Calculated properties

amorphous SiO2 with 4.1 OH groups/nm², surface O atom (bonded to Si, and to Zr of the adsorbate; 0.5 Å below the adsorbate-free surface's top heavy atom; one of 3 alike) beside the adsorbed product of the step O-H* + (O)2Zr(C5H5)(NMe2)* → (O)3Zr(C5H5)* + HNMe2 (earlier: ZrCp(NMe2)3 binds at O-H and loses NMe2 as HNMe2, then the grafted group loses NMe2 as HNMe2 to another O-H), θ = 0.69 nm⁻² | HSE06 ΔSCF on r2SCAN+rVV10 geometries (remark: its lab check passed, but had no case like this; one small patch, and a learned potential made the glass; the surface is metastable, as it has a lower form; the product may have lower forms) | binding energy Eb of the oxygen 1s level with respect to the vacuum level of the surface without adsorbates (calibrated to one measured line): 536.92 eV | XPS chemical shift of O 1s from the substrate component: -1.25 eV
hydroxylated (-111) facet of m-HfO2 bearing 2.3 terminal and 2.3 bridging OH groups plus 2.3 adsorbed H2O per nm², surface O atom (bonded to H and Hf, and to Sn of the adsorbate; level with the adsorbate-free surface's top heavy atom; one of 2 alike) beside reacted Sn(NMe2)4 (turned into C8H25N4Sn (with H from the slab, on Hf and O)), θ = 0.76 nm⁻² | HSE06 ΔSCF on r2SCAN+rVV10 geometries (remark: its lab check passed, but had no case like this; other products may be lower) | binding energy Eb of the oxygen 1s level with respect to the vacuum level of the surface without adsorbates (calibrated to one measured line): 536.46 eV | XPS chemical shift of O 1s from the substrate component: 1.74 eV
clean hexagonal La2O3(0001), surface O atom (bonded to 3 La, and to Hf of the adsorbate; 0.2 Å above the adsorbate-free surface's top heavy atom) beside intact adsorbed Hf(NMe2)4, θ = 0.83 nm⁻² | r2SCAN ΔSCF on r2SCAN+rVV10 geometries (remark: its lab check passed, but had no case like this; a little less sure, as it converged slowly) | binding energy Eb of the oxygen 1s level with respect to the vacuum level of the surface without adsorbates (calibrated to one measured line): 533.81 eV
bare wurtzite ZnO(10-10), surface O atom (bonded to 3 Zn, and to Al of the adsorbate; 0.1 Å above the adsorbate-free surface's top heavy atom; O-Zn 1.94 to 2.08 Å, O-adsorbate Al 1.88 Å) beside the adsorbed product of the step AlMe2(OiPr) → AlMe(OiPr)* + Me*, coverage 0.75 per nm² | HSE06 ΔSCF on r2SCAN+rVV10 geometries (remark: its lab check passed, but had no case like this; the product may have lower forms) | binding energy Eb of the oxygen 1s level with respect to the vacuum level of the surface without adsorbates (calibrated to one measured line): 536.00 eV | XPS chemical shift of O 1s from the substrate component: 0.63 eV